Calculated properties

We ran RPBE//rev-vdW-DF2 on the elementary step MoO₂I₂* → MoO₂I* + I* on CH₃-covered Mo(321) with 7.2 preadsorbed CH₃ per nm² (A = 1.11 nm²) (remark: the layer rearranges into a higher form than its reference, and a lower one may exist; the search may have missed a lower arrangement of the layer; no saddle, and the path may rise further) and found that its energy of the proposed path's top above the adsorbed reactant is 0.80 eV and its energy of the proposed path's top relative to the gas-phase reactant is -0.08 eV.

When the reaction O-SiH2(NEt2)* + OH → O-SiH(NEt2)(OH)* + H (ligand's substitution by a radical; following O-H* + SiH2(NEt2)2 → O-SiH2(NEt2)* + HNEt2; the grafted Si is bonded to one O of the surface) on α-cristobalite SiO2(101) with 4.9 single silanols per nm² (1.63 nm² cell) is calculated with HSE06-D3(BJ)//r2SCAN+rVV10 (remark: not checked against measurements; includes a rearrangement after desorption), the desorption energy of the gaseous product is -0.28 eV.